First-principles data

Q: What does DFT (LDA) give for Pb₂SiGeO₈ [Pm, no. 6]?
A: The formation energy referenced to the Pmn21 phases of PbSiO₄ and PbGeO₄ is 2.966 meV atom⁻¹.